alpha-quartz silica, Re on the Si site, each chemical potential set to the energy per atom of the pure element
functional: rev-vdW-DF2 with HSE06 band edges
remark: not checked against measurements
formation energy with Fermi level in mid gap: 7.53 eV
most stable charge with Fermi level in mid gap: 0.00 e

sapphire (alumina), Mo on the Al site, under the most favourable growth conditions for the dopant, Δμ_Mo = 0 eV and Δμ_Al = -3.51 eV relative to the elemental phases
functional: r²SCAN with HSE06 band edges
remark: not checked against measurements
formation energy with Fermi level in mid gap: 1.98 eV

C-type dysprosium oxide, B on the O site, each chemical potential set to the energy per atom of the pure element
functional: r²SCAN with HSE06 band edges
remark: the guest's 4f shell is frozen; not checked against measurements
formation energy with Fermi level in mid gap: 5.73 eV
most stable charge with Fermi level in mid gap: 3 e

beta-silicon carbide, Fe on the C site, each chemical potential set to the energy per atom of the pure element
functional: hybrid DFT (HSE06)
remark: a hybrid suits this metal reservoir poorly; not checked against measurements
formation energy with Fermi level in mid gap: 5.10 eV
most stable charge with Fermi level in mid gap: 2 e
formation energy with Fermi level at valence band top (charge +3): 2.44 eV
formation energy with Fermi level at valence band top (charge +2): 2.87 eV
formation energy with Fermi level at valence band top (charge +1): 4.03 eV
formation energy with Fermi level at valence band top (charge 0): 5.93 eV